Computed values

compound; space group; system; theory; remark; result
MgCd3STe3; P3m1; -; TASK; -; calculated lowest direct band-gap energy E_dir 2.315 eV
tetragonal AlNi7; I4/mmm; -; PET-OMat-S (machine-learned potential); -; "Hill shear modulus 89.37 GPa; E_Hill 232.9 GPa; c11 265.9 GPa; c12 161.1 GPa; c13 163.5 GPa; c33 266.1 GPa"
SrAgAl6; P4/mmm; -; AM05; -; D(E) averaged from about 0.2 eV below to about 0.2 eV above EF 0.289 states/eV per atom
monoclinic Al2GaN4Sc; Pm; -0.5% (100) biaxial strain; DFT (PBEsol); -; "strain energy 0.621 meV per atom; mean in-plane stress (negative in compression) -1.673 GPa"
triclinic Ag2BeGeSeTe3; P1; -; SCAN+rVV10; doubtful: it includes the strain energy of another functional's geometry; ΔEf -0.18 eV per atom
tetragonal Pd2V3; I4/mmm; -; PBEsol+SOC; doubtful: it includes the strain energy of another functional's geometry; ΔEf -0.21 eV per atom
monoclinic Hg2Se3TeZn2; Pm; -; mBJ; -; average electron effective mass 0.10 m₀
orthorhombic Hf2O8TiZr; C222; -; DFT (PBEsol); without LO-TO splitting; highest optical phonon frequency at Γ 823 cm-1
tetragonal In8NP7; P-4m2; -; AM05; -; calculated electronic band gap 0.00 eV
TaIrRuAl; R3m; -; N12; -; D(E) averaged from about 0.4 eV below to about 0.4 eV above EF 0.884 states/eV per atom
cubic Cu4HfZn; F-43m; -; DFT (PBEsol); -; "Voigt-Reuss-Hill Poisson ratio ν_VRH 0.301; longitudinal wave velocity of the polycrystalline aggregate 4.923 km s⁻¹; S-wave velocity of the polycrystalline material 2.628 km s⁻¹; Debye temperature from elastic constants 369.9 K"
rhombohedral CaS2Sr; R-3m; -; DFT (PBEsol); -; εs 11.6